First-principles data

Task: estimate the r²SCAN+rVV10 result for Mg2ZnBeTe4 [Pmn21].
Answer: ρ 4.52 g cm⁻³, energy above the lowest-energy combination of other phases 36 meV/atom and atomisation energy per atom 3.13 eV atom⁻¹